NbW3Al4 (Pm), on the lattice of Ti3NbAl4
functional: r²SCAN
minimum optical phonon frequency ω$_{min}$ at the Γ point (imaginary modes negative): 37.34 cm-1

HfRuRhIn (F$\bar{4}$3m)
functional: SG4
minimum optical phonon frequency ω$_{min}$ at the Γ point (imaginary modes negative): 155.4 cm-1